DFT results

* low-density a-InGaZnO₄ (ρ = 5.53 g/cm³), Zn atom (neighbours O at 1.93, 2.02 and 2.06 Å; H at 1.82 Å; nearest metal Ga at 3.10 Å; 1.82 Å from the defect) at an O vacancy holding one H (charge +1; as H on metal; the missing O was bonded to 1 In, 1 Ga and 1 Zn; nearest metals Zn at 1.9 Å, In at 2.1 Å, Ga at 2.7 Å, Zn at 3.4 Å and Zn at 3.4 Å): DFT (r2SCAN) (remark: not checked against measurements; a learned potential made the glass; includes a lasting rearrangement of the glass; without the cell's charged background, about 0.2 eV higher per unit of positive charge; with the core hole its sign may differ) Zn 1s XPS binding energy shift (initial-state approximation) referenced to the mean of all Zn sites in the defect-free film 1.03 eV, initial-state Zn 1s core-level binding energy shift relative to the same atom in the defect-free structure 0.75 eV
* amorphous In-Ga-Zn oxide (In:Ga:Zn = 3:1:2), Zn atom (bonded to 4 O; 3.18 Å from the defect) at interstitial H (charge -1; as H on metal; nearest metals Ga at 1.6 Å, In at 2.2 Å, Zn at 3.2 Å, Zn at 3.3 Å and Zn at 3.3 Å): DFT (r2SCAN) (remark: not checked against measurements; a learned potential made the glass; usually not the lowest form at this charge; without the cell's charged background, about 0.2 eV higher per unit of positive charge; with the core hole its sign may differ) Zn 1s XPS binding energy shift (initial-state approximation) referenced to the mean of all Zn sites in the defect-free film -0.07 eV, initial-state Zn 1s core-level binding energy shift relative to the same atom in the defect-free structure 0.04 eV
* amorphous In-Zn oxide (In:Zn = 1:3), Zn atom (neighbours O at 1.92, 1.94 and 2.09 Å; H at 1.76 Å; nearest metal Zn at 2.95 Å; 1.76 Å from the defect) at an O vacancy holding two H (charge +2; as one H on metal and a hydroxyl; the missing O was bonded to 3 In and 1 Zn; nearest metals Zn at 2.1 Å, In at 2.1 Å, In at 2.2 Å, In at 2.7 Å and Zn at 2.8 Å): DFT (r2SCAN) (remark: not checked against measurements; a learned potential made the glass; without the cell's charged background, about 0.2 eV higher per unit of positive charge; with the core hole its sign may differ) Zn 1s XPS binding energy shift (initial-state approximation) referenced to the mean of all Zn sites in the defect-free film 0.55 eV, initial-state Zn 1s core-level binding energy shift relative to the same atom in the defect-free structure 0.39 eV
* amorphous multicomponent oxide with In, Ga and Zn cations in a mole ratio of 1:1:2, Zn atom (bonded to 5 O; 3.28 Å from the defect) at an O vacancy holding one H (charge +1; as H on metal; the missing O was bonded to 2 In and 2 Zn; nearest metals Zn at 1.9 Å, In at 2.1 Å, In at 2.5 Å, Zn at 3.0 Å and Ga at 3.4 Å): DFT (r2SCAN) (remark: not checked against measurements; a learned potential made the glass; without the cell's charged background, about 0.2 eV higher per unit of positive charge; with the core hole its sign may differ) Zn 1s XPS binding energy shift (initial-state approximation) referenced to the mean of all Zn sites in the defect-free film 0.22 eV, initial-state Zn 1s core-level binding energy shift relative to the same atom in the defect-free structure 0.04 eV
* a-InZnO (In:Zn = 1:5), Zn atom (bonded to 4 O; 3.38 Å from the defect) at an O vacancy holding one H (charge -1; as H on metal; the missing O was bonded to 4 Zn; nearest metals Zn at 1.8 Å, Zn at 1.9 Å, Zn at 2.4 Å, Zn at 2.6 Å and Zn at 3.2 Å): DFT (r2SCAN) (remark: not checked against measurements; a learned potential made the glass; it may ionize in a larger cell; metals trap two of the electrons, and in HSE06 such forms are almost never as stable as charge +1; without the cell's charged background, about 0.2 eV higher per unit of positive charge; with the core hole its sign may differ) Zn 1s XPS binding energy shift (initial-state approximation) referenced to the mean of all Zn sites in the defect-free film 0.42 eV, initial-state Zn 1s core-level binding energy shift relative to the same atom in the defect-free structure 0.01 eV
* amorphous multicomponent oxide with In, Ga and Zn cations in a mole ratio of 1:4:1, Zn atom (bonded to 5 O; 3.13 Å from the defect) at an O vacancy (charge 0; the missing O was bonded to 3 Ga; nearest metals Ga at 1.5 Å, Ga at 1.7 Å, Ga at 2.3 Å, Ga at 3.1 Å and Zn at 3.1 Å): DFT (r2SCAN) (remark: not checked against measurements; a learned potential made the glass; with the core hole its sign may differ) Zn 1s XPS binding energy shift (initial-state approximation) referenced to the mean of all Zn sites in the defect-free film -0.20 eV, initial-state Zn 1s core-level binding energy shift relative to the same atom in the defect-free structure -0.07 eV
* amorphous multicomponent oxide with In, Ga and Zn cations in a mole ratio of 1:1:4, Zn atom (neighbours O at 1.92, 1.99, 2.06 and 2.16 Å; nearest metal Ga at 2.88 Å; 2.24 Å from the defect) at an O vacancy (charge +2; the missing O was bonded to 1 Ga and 3 Zn; nearest metals Zn at 2.2 Å, Zn at 2.4 Å, Ga at 2.4 Å, Zn at 2.6 Å and Ga at 3.1 Å): DFT (r2SCAN) (remark: not checked against measurements; a learned potential made the glass; without the cell's charged background, about 0.2 eV higher per unit of positive charge; with the core hole its sign may differ) Zn 1s XPS binding energy shift (initial-state approximation) referenced to the mean of all Zn sites in the defect-free film 0.74 eV, initial-state Zn 1s core-level binding energy shift relative to the same atom in the defect-free structure 0.46 eV
* a-GaZnO (Ga:Zn = 1:5), Zn atom (bonded to 4 O; 3.22 Å from the defect) at an O vacancy (charge 0; the missing O was bonded to 1 Ga and 2 Zn; nearest metals Ga at 1.6 Å, Zn at 1.6 Å, Zn at 1.7 Å, Zn at 3.2 Å and Ga at 3.3 Å): DFT (r2SCAN) (remark: not checked against measurements; a learned potential made the glass; with the core hole its sign may differ) Zn 1s XPS binding energy shift (initial-state approximation) referenced to the mean of all Zn sites in the defect-free film -0.20 eV, initial-state Zn 1s core-level binding energy shift relative to the same atom in the defect-free structure 0.09 eV
* amorphous multicomponent oxide with In, Ga and Zn cations in a mole ratio of 4:1:1, Zn atom (bonded to 5 O; 3.61 Å from the defect) at an O vacancy holding two H (charge 0; as two H on metals; the missing O was bonded to 2 In, 1 Ga and 1 Zn; nearest metals Ga at 2.0 Å, In at 2.4 Å, Zn at 2.4 Å, In at 2.5 Å and In at 3.2 Å): DFT (r2SCAN) (remark: not checked against measurements; a learned potential made the glass; with the core hole its sign may differ) Zn 1s XPS binding energy shift (initial-state approximation) referenced to the mean of all Zn sites in the defect-free film -0.01 eV, initial-state Zn 1s core-level binding energy shift relative to the same atom in the defect-free structure -0.06 eV
* a-GaZnO (Ga:Zn = 1:2), Zn atom (bonded to 4 O; 2.50 Å from the defect) at interstitial H (charge +1; as a hydroxyl; nearest metals Ga at 2.4 Å, Zn at 2.5 Å, Zn at 2.5 Å, Zn at 2.6 Å and Zn at 2.8 Å): DFT (r2SCAN) (remark: not checked against measurements; a learned potential made the glass; includes a lasting rearrangement of the glass; without the cell's charged background, about 0.2 eV higher per unit of positive charge; with the core hole its sign may differ) Zn 1s XPS binding energy shift (initial-state approximation) referenced to the mean of all Zn sites in the defect-free film -0.11 eV, initial-state Zn 1s core-level binding energy shift relative to the same atom in the defect-free structure 0.40 eV
* amorphous multicomponent oxide with In, Ga and Zn cations in a mole ratio of 5:1:6, Zn atom (bonded to 3 O; to 4 O without the defect; 3.24 Å from the defect) at interstitial H (charge -1; as a hydroxyl; nearest metals Zn at 2.3 Å, Zn at 2.4 Å, In at 2.7 Å, In at 2.7 Å and In at 3.1 Å): DFT (r2SCAN) (remark: not checked against measurements; a learned potential made the glass; metals trap two of the electrons, and in HSE06 such forms are almost never as stable as charge +1; includes a lasting rearrangement of the glass; without the cell's charged background, about 0.2 eV higher per unit of positive charge; with the core hole its sign may differ) Zn 1s XPS binding energy shift (initial-state approximation) referenced to the mean of all Zn sites in the defect-free film 0.72 eV, initial-state Zn 1s core-level binding energy shift relative to the same atom in the defect-free structure 0.81 eV
* a-InZnO (In:Zn = 5:1), Zn atom (bonded to 4 O; 2.37 Å from the defect) at interstitial H (charge -1; as a hydroxyl; nearest metals Zn at 2.4 Å, Zn at 2.5 Å, In at 2.7 Å, In at 2.7 Å and In at 3.5 Å): DFT (r2SCAN) (remark: not checked against measurements; a learned potential made the glass; it may ionize in a larger cell; metals trap two of the electrons, and in HSE06 such forms are almost never as stable as charge +1; includes a lasting rearrangement of the glass; without the cell's charged background, about 0.2 eV higher per unit of positive charge; with the core hole its sign may differ) Zn 1s XPS binding energy shift (initial-state approximation) referenced to the mean of all Zn sites in the defect-free film -0.06 eV, initial-state Zn 1s core-level binding energy shift relative to the same atom in the defect-free structure 0.03 eV
* amorphous multicomponent oxide with In, Ga and Zn cations in a mole ratio of 1:3:6, Zn atom (bonded to 3 O; to 4 O without the defect; 1.36 Å from the defect) at an O vacancy holding one H (charge -1; as H on metal; the missing O was bonded to 1 Ga and 3 Zn; nearest metals Zn at 1.4 Å, Zn at 1.4 Å, Zn at 1.6 Å, Zn at 3.4 Å and Zn at 3.4 Å): DFT (r2SCAN) (remark: not checked against measurements; a learned potential made the glass; metals trap two of the electrons, and in HSE06 such forms are almost never as stable as charge +1; without the cell's charged background, about 0.2 eV higher per unit of positive charge; with the core hole its sign may differ) Zn 1s XPS binding energy shift (initial-state approximation) referenced to the mean of all Zn sites in the defect-free film 0.23 eV, initial-state Zn 1s core-level binding energy shift relative to the same atom in the defect-free structure 0.89 eV
* amorphous In-Zn oxide (In:Zn = 1:1), Zn atom (bonded to 4 O; 2.75 Å from the defect) at interstitial H (charge -1; as a hydroxyl; nearest metals Zn at 2.5 Å, Zn at 2.5 Å, Zn at 2.6 Å, In at 2.6 Å and In at 2.6 Å): DFT (r2SCAN) (remark: not checked against measurements; a learned potential made the glass; metals trap two of the electrons, and in HSE06 such forms are almost never as stable as charge +1; without the cell's charged background, about 0.2 eV higher per unit of positive charge; with the core hole its sign may differ) Zn 1s XPS binding energy shift (initial-state approximation) referenced to the mean of all Zn sites in the defect-free film 0.52 eV, initial-state Zn 1s core-level binding energy shift relative to the same atom in the defect-free structure -0.33 eV
* amorphous multicomponent oxide with In, Ga and Zn cations in a mole ratio of 5:1:3, Zn atom (bonded to 4 O; 3.64 Å from the defect) at an O vacancy holding one H (charge -1; as H on metal; the missing O was bonded to 3 In and 1 Zn; nearest metals In at 1.9 Å, Zn at 2.3 Å, In at 2.3 Å, In at 2.5 Å and In at 3.7 Å): DFT (r2SCAN) (remark: not checked against measurements; a learned potential made the glass; it may ionize in a larger cell; metals trap two of the electrons, and in HSE06 such forms are almost never as stable as charge +1; without the cell's charged background, about 0.2 eV higher per unit of positive charge; with the core hole its sign may differ) Zn 1s XPS binding energy shift (initial-state approximation) referenced to the mean of all Zn sites in the defect-free film -0.06 eV, initial-state Zn 1s core-level binding energy shift relative to the same atom in the defect-free structure -0.07 eV
* amorphous multicomponent oxide with In, Ga and Zn cations in a mole ratio of 1:3:2, Zn atom (bonded to 4 O; 2.44 Å from the defect) at interstitial H (charge +1; as a hydroxyl; nearest metals Ga at 2.3 Å, Zn at 2.4 Å, Ga at 3.3 Å, Zn at 3.3 Å and Zn at 3.4 Å): DFT (r2SCAN) (remark: not checked against measurements; a learned potential made the glass; without the cell's charged background, about 0.2 eV higher per unit of positive charge; with the core hole its sign may differ) Zn 1s XPS binding energy shift (initial-state approximation) referenced to the mean of all Zn sites in the defect-free film 0.02 eV, initial-state Zn 1s core-level binding energy shift relative to the same atom in the defect-free structure 0.14 eV